Q: What does r2SCAN give for rhodium trifluoride (space group Pnma, no. 62)?
A: The electron density-of-states effective mass is 7.4 m_e, the 300 K effective density of conduction-band states N_C is 5.1e+20 cm^-3, the ΔE to next CB is 0.00 eV, the effective mass of holes is 3.3 m_e, the effective hole mass for density of states calculations is 3.2 m_e and the effective DOS N_v (T = 300 K) is 1.4e+20 cm^-3.

Task: estimate the r²SCAN+rVV10 result for Cl6Hg3PuSe2 (space group C2/m, no. 12).
Answer: electron density-of-states effective mass 16 m_e, 300 K effective density of conduction-band states N_C 1.5e+21 cm^-3, energy of the next same-spin conduction band above the lowest conduction band 0.30 eV, effective mass of holes 1.8 m_e, effective hole mass for density of states calculations 2.1 m_e and effective DOS N_v (T = 300 K) 7.6e+19 cm^-3

Task: estimate the r²SCAN+U+rVV10 result for Br3Cl3MoRb (space group Cm, no. 8).
Answer: electron density-of-states effective mass 3.4 m_e, 300 K effective density of conduction-band states N_C 1.6e+20 cm^-3, energy of the next same-spin conduction band above the lowest conduction band 0.00 eV, energy offset to the CBM of the other spin channel 1.00 eV, effective mass of holes 4.7 m_e and effective hole mass for density of states calculations 5.8 m_e

Q: What does r²SCAN+rVV10 give for BaCl4Pu (space group C2/c, no. 15)?
A: The electron density-of-states effective mass is 5.5 m_e, the 300 K effective density of conduction-band states N_C is 3.3e+20 cm^-3, the energy of the next same-spin conduction band above the lowest conduction band is 0.04 eV, the energy offset to the CBM of the other spin channel is 0.54 eV, the effective mass of holes is 43 m_e and the effective hole mass for density of states calculations is 21 m_e.

Task: estimate the r²SCAN+rVV10 result for S2Sc2Te (space group Immm, no. 71).
Answer: electron density-of-states effective mass 1.1 m_e, 300 K effective density of conduction-band states N_C 2.9e+19 cm^-3, ΔE to next CB 0.42 eV, effective mass of holes 0.31 m_e, effective hole mass for density of states calculations 0.39 m_e and effective DOS N_v (T = 300 K) 6.1e+18 cm^-3

Task: estimate the r²SCAN+rVV10 result for Br4Cl2In2Zr (space group C2/m, no. 12).
Answer: electron density-of-states effective mass 2.1 m_e, 300 K effective density of conduction-band states N_C 7.9e+19 cm^-3, ΔE to next CB 0.19 eV, effective mass of holes 0.71 m_e, effective hole mass for density of states calculations 0.88 m_e and effective DOS N_v (T = 300 K) 2.1e+19 cm^-3

Q: What does r²SCAN+rVV10 give for Rb6CaI8 (space group R-3)?
A: The electron density-of-states effective mass is 0.36 m_e, the 300 K effective density of conduction-band states N_C is 5.4e+18 cm^-3, the ΔE to next CB is 0.62 eV, the effective mass of holes is 11 m_e, the effective hole mass for density of states calculations is 14 m_e and the effective DOS N_v (T = 300 K) is 1.4e+21 cm^-3.

Q: What does r2SCAN give for Ga4O7Sn (space group Pmn21, no. 31)?
A: The electron density-of-states effective mass is 0.85 m_e, the 300 K effective density of conduction-band states N_C is 2e+19 cm^-3, the ΔE to next CB is 0.09 eV, the effective mass of holes is 3.0 m_e, the effective hole mass for density of states calculations is 2.9 m_e and the effective DOS N_v (T = 300 K) is 1.3e+20 cm^-3.

Task: estimate the r2SCAN result for AlInO6Zn3 (space group R3m, no. 160).
Answer: electron density-of-states effective mass 0.28 m_e, 300 K effective density of conduction-band states N_C 3.7e+18 cm^-3, ΔE to next CB 1.50 eV, effective mass of holes 2.3 m_e, effective hole mass for density of states calculations 4.3 m_e and effective DOS N_v (T = 300 K) 2.2e+20 cm^-3

Q: What does r2SCAN give for GaO6Sm3 (space group Cmc21, no. 36)?
A: The electron density-of-states effective mass is 0.48 m_e, the 300 K effective density of conduction-band states N_C is 8.2e+18 cm^-3, the ΔE to next CB is 0.81 eV, the effective mass of holes is 2.2 m_e, the effective hole mass for density of states calculations is 3.7 m_e and the effective DOS N_v (T = 300 K) is 1.8e+20 cm^-3.

Q: What does r²SCAN+U+rVV10 give for CoO8Tc2 (space group P-3m1, no. 164)?
A: The electron density-of-states effective mass is 6.0 m_e, the 300 K effective density of conduction-band states N_C is 3.7e+20 cm^-3, the energy of the next same-spin conduction band above the lowest conduction band is 0.05 eV, the energy offset to the CBM of the other spin channel is 0.12 eV, the effective mass of holes is 4.6 m_e and the effective hole mass for density of states calculations is 5.6 m_e.

Q: What does r2SCAN give for O2SSbY (space group P21/m, no. 11)?
A: The electron density-of-states effective mass is 1.6 m_e, the 300 K effective density of conduction-band states N_C is 5.1e+19 cm^-3, the ΔE to next CB is 0.27 eV, the effective mass of holes is 0.94 m_e, the effective hole mass for density of states calculations is 1.7 m_e and the effective DOS N_v (T = 300 K) is 5.4e+19 cm^-3.

Task: estimate the r²SCAN+U result for NiCo2AsO6 (space group R3).
Answer: electron density-of-states effective mass 22 m_e, 300 K effective density of conduction-band states N_C 2.5e+21 cm^-3, energy of the next same-spin conduction band above the lowest conduction band 0.00 eV, effective mass of holes 8.4 m_e, effective hole mass for density of states calculations 15 m_e and effective DOS N_v (T = 300 K) 1.4e+21 cm^-3

Q: What does r²SCAN+rVV10 give for C4H12Cl3CuN2 (space group C2/c, no. 15)?
A: The electron density-of-states effective mass is 0.86 m_e, the 300 K effective density of conduction-band states N_C is 2e+19 cm^-3, the ΔE to next CB is 0.52 eV, the effective mass of holes is 34 m_e, the effective hole mass for density of states calculations is 22 m_e and the effective DOS N_v (T = 300 K) is 2.5e+21 cm^-3.

Task: estimate the r²SCAN+rVV10 result for Dy3Rb3S8U (space group R-3m, no. 166).
Answer: electron density-of-states effective mass 6.7 m_e, 300 K effective density of conduction-band states N_C 4.4e+20 cm^-3, energy of the next same-spin conduction band above the lowest conduction band 0.03 eV, effective mass of holes 15 m_e, effective hole mass for density of states calculations 7.8 m_e and effective DOS N_v (T = 300 K) 5.4e+20 cm^-3

Task: estimate the r2SCAN result for CdLa2O6Pd (space group P21/c, no. 14).
Answer: electron density-of-states effective mass 2.9 m_e, 300 K effective density of conduction-band states N_C 1.2e+20 cm^-3, ΔE to next CB 0.00 eV, effective mass of holes 2.8 m_e, effective hole mass for density of states calculations 4.5 m_e and effective DOS N_v (T = 300 K) 2.4e+20 cm^-3